r2SCAN+rVV10 run on SnSb [Cmcm] finished: absorption of a small sphere in water (400 to 700 nm) = 7.3 μm²/μm³, absorption of a small sphere in water (700 to 1350 nm) = 2.4 μm²/μm³
DFT-r2SCAN run on orthorhombic Mg8RhSn2 intermetallic [Immm] finished: absorption of a small sphere in water (400 to 700 nm) = 9.8 μm²/μm³, absorption of a small sphere in water (700 to 1350 nm) = 3.9 μm²/μm³
DFT-r2SCAN run on Ta2NbW5 [I4/mmm] finished: absorption of a small sphere in water (400 to 700 nm) = 13 μm²/μm³, absorption of a small sphere in water (700 to 1350 nm) = 4.4 μm²/μm³
r2SCAN+rVV10 run on tetragonal BaAu2SnBi intermetallic [I-4m2] finished: absorption of a small sphere in water (400 to 700 nm) = 24 μm²/μm³, absorption of a small sphere in water (700 to 1350 nm) = 4.2 μm²/μm³
DFT-r2SCAN run on tetragonal AgIn3 intermetallic [P4/mmm] finished: absorption of a small sphere in water (400 to 700 nm) = 4.4 μm²/μm³, absorption of a small sphere in water (700 to 1350 nm) = 1.1 μm²/μm³
DFT-r2SCAN run on monoclinic Y3Pt4Al2 intermetallic [C2/m] finished: absorption of a small sphere in water (400 to 700 nm) = 23 μm²/μm³, absorption of a small sphere in water (700 to 1350 nm) = 5.8 μm²/μm³
DFT-r2SCAN run on orthorhombic BaIn3Sn intermetallic [Imm2] finished: absorption of a small sphere in water (400 to 700 nm) = 12 μm²/μm³, absorption of a small sphere in water (700 to 1350 nm) = 4.3 μm²/μm³
DFT-r2SCAN run on monoclinic Ba2Au2Ga intermetallic [C2/m] finished: absorption of a small sphere in water (400 to 700 nm) = 38 μm²/μm³, absorption of a small sphere in water (700 to 1350 nm) = 6.6 μm²/μm³
DFT-r2SCAN run on orthorhombic neodymium palladium silicide NdPd2Si [Pnma] finished: absorption of a small sphere in water (400 to 700 nm) = 17 μm²/μm³, absorption of a small sphere in water (700 to 1350 nm) = 4.6 μm²/μm³
DFT-r2SCAN run on hexagonal hafnium nickel antimonide HfNiSb [P-6m2] finished: absorption of a small sphere in water (400 to 700 nm) = 12 μm²/μm³, absorption of a small sphere in water (700 to 1350 nm) = 6.3 μm²/μm³
DFT-r2SCAN run on tetragonal germanium arsenide finished: absorption of a small sphere in water (400 to 700 nm) = 7.1 μm²/μm³, absorption of a small sphere in water (700 to 1350 nm) = 3.0 μm²/μm³
DFT-r2SCAN run on Sc2MgPt4In [P4/mmm] finished: absorption of a small sphere in water (400 to 700 nm) = 30 μm²/μm³, absorption of a small sphere in water (700 to 1350 nm) = 3.1 μm²/μm³